Computed values

Formula	Symmetry	Functional	Remark	Energy of mixing from Be2Zn3CdSe4Te2 and Be2Zn3CdS4Te2 in the P1 structure [meV/atom]
ordered BeZn1.5Cd0.5Se1.5S0.5Te	P1	WC	doubtful: it includes the strain energy of another functional's geometry	1.850